Simulation summary

* BaAu2Zn in Pnma: DFT-r2SCAN main component Vzz of the EFG tensor at Ba 4.91 ×10²¹ V/m², asymmetry parameter η of the Ba EFG tensor 0.82, unsigned quadrupole coupling constant (QCC) of Ba 28.0 MHz, frequency of the uppermost Ba NQR line 15.5 MHz, main component Vzz of the EFG tensor at Zn 6.93 ×10²¹ V/m², asymmetry parameter η of the Zn EFG tensor 0.19
* AgCuRhO4 in Imma, no. 74: r²SCAN+U main component Vzz of the EFG tensor at Rh 6.68 ×10²¹ V/m², asymmetry parameter η of the Rh EFG tensor 0.02
* GaAl8 in I4/mmm, no. 139: DFT-r2SCAN main component Vzz of the EFG tensor at Ga -0.60 ×10²¹ V/m², asymmetry parameter η of the Ga EFG tensor 0.00, unsigned quadrupole coupling constant (QCC) of Ga 2.47 MHz, frequency of the uppermost Ga NQR line 1.24 MHz
* Fe(SO4)F in P-1: r²SCAN+U main component Vzz of the EFG tensor at S -0.77 ×10²¹ V/m², asymmetry parameter η of the S EFG tensor 0.88, unsigned quadrupole coupling constant (QCC) of S 1.28 MHz, frequency of the uppermost S NQR line 0.720 MHz, main component Vzz of the EFG tensor at F 11.0 ×10²¹ V/m², asymmetry parameter η of the F EFG tensor 0.26